Calculated properties

α-quartz silicon(IV) oxide, Al$_{Si}$–Al$_{Si}$ by DFT-HSE06 (remark: the host may rearrange around Al_Si–Al_Si(+1)) -> trap level E$_t$ − E$_v$ (0/+) 0.23 eV, trap depth E$_c$ − E$_t$ (0/+) 7.58 eV
amorphous O$_{60}$In$_{40}$, N$_{O}$ center, site-to-site average by DFT-HSE06 (remark: this method failed its lab check; a learned potential made the glass) -> effective U for charge state 0 -0.31 eV
Al3 Hf1 Ir2 Ni1 Sc2 [Amm2] by DFT-r2SCAN -> EFG V$_{zz}$ (Hf) 13.0 ×10²¹ V/m², (V$_{xx}$ − V$_{yy}$)/V$_{zz}$ at the Hf site 0.84
ScMg2ZrAg2Au2 [P-4m2] by DFT-r2SCAN -> size of the Au NMR quadrupolar coupling C$_Q$ 34.0 MHz, Au NQR frequency ν$_{NQR}$ (highest line) 17.7 MHz
Ca$_2$AuGe$_3$ (calcium gold germanide) [Fddd] by DFT-r2SCAN -> EFG V$_{zz}$ (Au) 27.0 ×10²¹ V/m², (V$_{xx}$ − V$_{yy}$)/V$_{zz}$ at the Au site 0.01, size of the Au NMR quadrupolar coupling C$_Q$ 357 MHz, Au NQR frequency ν$_{NQR}$ (highest line) 179 MHz
ScMg$_2$Au intermetallic [P4mm] by DFT-r2SCAN -> size of the Au NMR quadrupolar coupling C$_Q$ 123 MHz, Au NQR frequency ν$_{NQR}$ (highest line) 61.4 MHz
Ti$_2$RhIr intermetallic [Fm-3m], 193Ir Mössbauer spectrum by DFT-r2SCAN -> Ir quadrupole splitting -0.03 mm/s
Ba2MgAu [R3m] by r2SCAN+rVV10 -> Fermi-level DOS including spin-orbit effects 0.81 per eV per atom
Ag2ScAlSe4 [Pmn21] by r2SCAN+rVV10 -> one-dimensional r.m.s. amplitude of vibration of silver atoms at 0 K 0.059 Å, one-dimensional r.m.s. amplitude of vibration of scandium atoms at 0 K 0.053 Å, one-dimensional r.m.s. amplitude of vibration of aluminum atoms at 0 K 0.056 Å, one-dimensional r.m.s. amplitude of vibration of selenium atoms at 0 K 0.049 Å
Mn$_3$Co$_4$Ga intermetallic [I4/mmm] by DFT-r2SCAN -> lowest plasmon frequency 15.89 eV, bandwidth of hyperbolic dispersion 0.00 eV
TlSrVO$_4$ (thallium strontium vanadium oxide) [P2$_1$2$_1$2$_1$] by DFT-r2SCAN -> √⟨u_a²⟩ of V at 298 K 0.078 Å, rms displacement of V along the b axis at 298 K 0.082 Å, r.m.s. amplitude of thermal vibration of V along the c-axis at T = 298 K 0.078 Å, √⟨u_a²⟩ of O at 298 K 0.117 Å, rms displacement of O along the b axis at 298 K 0.111 Å, r.m.s. amplitude of thermal vibration of O along the c-axis at T = 298 K 0.116 Å
Mg2PdAu4Zn [P4/mmm], 197Au Mössbauer spectrum by DFT-r2SCAN -> Au quadrupole splitting -0.95 mm/s, EFG V$_{zz}$ (Au) -8.43 ×10²¹ V/m², (V$_{xx}$ − V$_{yy}$)/V$_{zz}$ at the Au site 0.60
bismuth octaborate (Bi$_2$B$_8$O$_{15}$) [P-1], electrons as charge carriers by HSE06+SOC (remark: The electrons are so heavy that they may hop rather than move in bands, which the calculation assumes) -> Seebeck coefficient α for a doping density of 1e+18/cm³ at 900 K -772 uV/K, Seebeck coefficient α for a doping density of 1e+19/cm³ at 900 K -573 uV/K, Seebeck coefficient α for a doping density of 1e+20/cm³ at 900 K -375 uV/K, Seebeck coefficient α for a doping density of 1e+21/cm³ at 900 K -175 uV/K
Ca$_3$Rh$_2$Pt$_2$Ge$_4$ (calcium rhodium platinum germanide) [Immm] by DFT-r2SCAN -> EFG V$_{zz}$ (Pt) 33.0 ×10²¹ V/m², (V$_{xx}$ − V$_{yy}$)/V$_{zz}$ at the Pt site 0.08
NiRhF$_6$ (nickel rhodium fluoride) [R-3] by GW (G0W0@r2SCAN) -> calculated min. direct gap 0.85 eV, VBM quasiparticle weight Z 0.47, CBM quasiparticle weight Z 0.45
Y2WCrC3 [Cm] by DFT-r2SCAN -> quadratic spin-wave dispersion coefficient 440 meV Å², A$_{exch}$ 1.6 pJ/m
platinum monoboride (PtB) [P-1] by DFT-r2SCAN -> EFG V$_{zz}$ (Pt) 46.4 ×10²¹ V/m², (V$_{xx}$ − V$_{yy}$)/V$_{zz}$ at the Pt site 0.27
Tl3BO3 [P63/m], at 300 K by DFT-r2SCAN -> median mean free path Λ of thermal energy carriers 8.9 nm, median velocity of the phonons responsible for heat conduction 1.0 km s⁻¹, median relaxation time τ of the heat carriers 8.6 ps
TaMnRuGa intermetallic [F-43m] by r2SCAN+SOC -> Mn orbital moment for magnetization along the c axis 0.013 Bohr magnetons, μ$_{orb}$ of Mn (spins ∥ a) 0.012 Bohr magnetons, μ$_{orb}$ of Ru (spins ∥ a) -0.004 Bohr magnetons
V$_8$MoCr$_2$ intermetallic [C2/m] by r2SCAN+SOC -> m$_{orb}$(Cr) for M ∥ b -0.010 Bohr magnetons, local orbital moment on Cr with [0.49 0 1] as the spin quantisation axis -0.011 Bohr magnetons
Pd$_8$AuBi$_2$ intermetallic [C2/m], 197Au Mössbauer spectrum by DFT-r2SCAN -> Au quadrupole splitting -0.51 mm/s, EFG V$_{zz}$ (Au) -4.66 ×10²¹ V/m², (V$_{xx}$ − V$_{yy}$)/V$_{zz}$ at the Au site 0.36
CrCo2ZnC [P4/mmm] by r2SCAN+SOC -> μ$_{orb}$ of Zn (spins ∥ a) -0.002 Bohr magnetons
Ag2 Cd1 Ge1 Se1 Te3 [Cm], Sb$_{Ge}$ center by DFT-HSE06 -> trap level E$_t$ − E$_v$ (0/+) 0.49 eV, trap depth E$_c$ − E$_t$ (0/+) 0.14 eV
CoIrCuGe (cobalt iridium copper germanide) [F-43m] by r2SCAN+SOC -> Co orbital moment for magnetization along [1 −1 1] 0.029 Bohr magnetons, Ir orbital moment for magnetization along [1 −1 1] -0.027 Bohr magnetons, Co orbital moment for magnetization along [110] 0.023 Bohr magnetons, Ir orbital moment for magnetization along [110] 0.018 Bohr magnetons